compound & space group & system & theory & remark & ⁹¹Zr anisotropic hyperfine coupling constant b (A∥ = a + 2b) [MHz] \\
\hline
monoclinic ZrO2 & #14 & F dopant on an O site, charge 0, spin 1/2, on the O site with 3 Zr at a mean 2.09 Å, about C1 symmetry, nucleus: Zr with 7 O at 2.08 to 2.27 Å, 3.25 Å from the atom with the most spin & r2SCAN on HSE06 geometries & hardly checked against measurements for such a metal; the orbital term is left out, and may be large; the isotropic part lacks core polarization; in a test radical the isotropic part was over 25% off the all-electron value & -5.54 \\
ordered Hf0.5Zr0.5O2 & #7 & La dopant on a Hf site, polar orthorhombic phase, Hf and Zr in alternate (001) planes, charge 0, spin 1/2, about C1 symmetry, nucleus: Zr with 7 O at 2.03 to 2.27 Å, 2.27 Å from the atom with the most spin & PBEsol on HSE06 geometries & a lower, rearranged state exists; the defect's images may have set the spin's place; the isotropic part lacks core polarization & -0.64 \\